| crystal | system | theory | remark | energy referenced to the polar Pca21 film [meV per formula unit] |
|---|---|---|---|---|
| P42/nmc tetragonal Hf0.5Zr0.5O2, Mg on 6.25% of cation sites, compensating O vacancies on 3.12% of O sites | clamped to the polar phase's (111) plane at -2% biaxial strain, in its own lowest orientation, one quasi-random Hf15Zr15Mg2O62 cell | HSE06 on r2SCAN+rVV10 geometries | the same calculation in r2SCAN+rVV10 missed its lab check; the tetragonal cell is distorted, and is tetragonal only on average | -18.2 |